| Formula | Space group | System | Method | Result |
|---|---|---|---|---|
| 2H-BaNiO₃ | #194 | - | DFT-r2SCAN | bulk modulus 99 GPa |
| Mo₂P | #62 | - | DFT-r2SCAN | bulk modulus 245 GPa |
| Zn4PtO6 | Immm | (001) surface | DFT-r2SCAN | surface energy 0.95 J/m2 |
| LiSb4Te4 | P-3m1 | - | r2SCAN+D4 | energy of formation -0.25 eV/atom |
| ZnSiSb₂ | #122 | - | DFT-r2SCAN | energy of formation -0.03 eV/atom |
| Ni2ZrSn | Fm-3m | (111) surface, no spin | DFT-r2SCAN | work function 4.66 eV |
| Sr₂Ca₄OF₁₀ | #166 | - | DFT-r2SCAN | energy of formation -4.09 eV/atom |
| Na₂Ge₂Se₅ | #63 | - | r2SCAN+rVV10 | shear modulus 8 GPa; Young's modulus 21 GPa |
| CsTh6Al7Ge2Si9 | P-6m2 | - | BEEF-vdW | net moment 0.00 μB/atom |
| Hf2Bi | C2/m | (001) surface | DFT-r2SCAN | work function 3.99 eV |
| TlCuZn₇Be₇S₁₆ | #8 | - | DFT-r2SCAN | energy of formation -0.94 eV/atom |
| NaZr2TaC2S2 | R-3m | - | DFT-r2SCAN | density 6.44 g/cm³; energy above competing phases 34 meV/atom; cohesive energy 6.49 eV/atom; states at Fermi level 0.16 per eV per atom |